Simulation summary

Crystal & Symmetry & Method & Remark & ΔE$_{mix}$ vs. P63/mmc CsNiCl$_3$ and P63/mmc RbNiCl$_3$ [meV atom⁻¹] \\
\hline
ordered Cs$_{0.5}$Rb$_{0.5}$NiCl$_3$ & P$\bar{6}$m2 & DFT-HSE06 & doubtful: it includes the strain energy of another functional's geometry & 1.878 \\